Calculated properties

Crystal & Symmetry & Method & Result \\
\hline
Cu$_{5}$SnSb$_{3}$ & Imm2 & r²SCAN+rVV10 & volume-normalized absorption cross-section of a small spherical particle in water, averaged over λ = 700–1350 nm 2.2 μm² per μm³; volume-normalized absorption cross-section of a small spherical particle in water, averaged over λ = 400–700 nm 16.3 μm² per μm³ \\
PbGeS$_{3}$ & P2$_{1}$ & r2SCAN & r2SCAN-calculated ε$_{inf}$ 6.89 \\
BaLaCu$_{2}$Sb$_{2}$ & P$\bar{3}$m1 & r2SCAN & D$_{calc}$ 6.64 g cm⁻³; energy relative to competing phases 57 meV atom⁻¹; cohesive energy (E$_{coh}$) 4.02 eV/atom; DOS at the Fermi level 0.49 per eV per atom \\
ThTe2Cl2 & P-1 & r²SCAN+D4 & atomic volume 35.0 Å³/atom \\
PbTeO3 & R3c & HSE06 & theoretical bandgap 2.85 eV \\
RbFeSe$_{2}$ & Immm & HSE06 & theoretical bandgap 1.92 eV \\
Sc2TcZn & P4/mmm & r2SCAN & D$_{calc}$ 5.91 g cm⁻³; energy relative to competing phases 25 meV atom⁻¹; cohesive energy (E$_{coh}$) 4.27 eV/atom; DOS at the Fermi level 0.96 per eV per atom \\
CsSbS$_{2}$ & C2/c & r²SCAN with spin-orbit coupling & r2SCAN spin splitting at the valence band maximum 0.000 meV; Rashba parameter at the VBM (r2SCAN) 0.00 eV Å; CBM spin splitting (r2SCAN) 0.000 meV; CBM Rashba splitting parameter calculated with r²SCAN 0.00 eV Å; valley splitting Δ$_{v}$ of the valence band edge at the r²SCAN level 0.000 meV \\